triclinic TiSnSiO$_{6}$ in P1 was studied in DFT-PBE (remark: doubtful: it includes the strain energy of another functional's geometry), where its formation energy from the elements equals -2.32 eV per atom.